Computed values

Formula; Space group; Functional; Result; measured
LaNi2Al5; Immm; DFT-r2SCAN; "calculated density 4.78 g/cc; energy relative to the most stable decomposition products -33 meV per atom; atomization energy per atom 4.54 eV/atom; density of states at the Fermi level 0.31 per eV per atom"; -
monoclinic Mo16O64SnZr7; C2/m, No. 12; rev-vdW-DF2; "calculated density 4.02 g/cc; energy relative to the most stable decomposition products 19 meV per atom"; -
LiLa2Ni4Ge3; P-4m2; DFT-r2SCAN; "calculated density 7.23 g/cc; energy relative to the most stable decomposition products 5 meV per atom; atomization energy per atom 4.56 eV/atom; density of states at the Fermi level 0.71 per eV per atom"; -
monoclinic Au8SbZn2; C2/m, No. 12; DFT-r2SCAN; "calculated density 15.42 g/cc; energy relative to the most stable decomposition products 51 meV per atom; atomization energy per atom 3.02 eV/atom; density of states at the Fermi level 0.27 per eV per atom"; -
monoclinic CdCu4S7Si2; Cc, No. 9; DFT-r2SCAN; "calculated density 4.17 g/cc; energy relative to the most stable decomposition products 15 meV per atom; atomization energy per atom 3.92 eV/atom"; -
tetragonal Cu2RuZn5; I4/mmm, No. 139; DFT-r2SCAN; "calculated density 8.79 g/cc; energy relative to the most stable decomposition products 45 meV per atom; atomization energy per atom 2.77 eV/atom; density of states at the Fermi level 0.36 per eV per atom"; -
cubic Mg26PdSe27; Fm-3m, No. 225; B3LYP; "calculated density 4.19 g/cc; energy relative to the most stable decomposition products 143 meV per atom"; -
monoclinic gallium(III) telluride; Cc, No. 9; DFT-r2SCAN; "calculated density 5.37 g/cc; energy relative to the most stable decomposition products -2 meV per atom; atomization energy per atom 2.89 eV/atom"; "Ga2Te3 (F-43m): cohesive energy 3.04 eV per atom (heats of formation); Ga2Te3 (zinc blende, F-43m): density 5.57 g/cm³"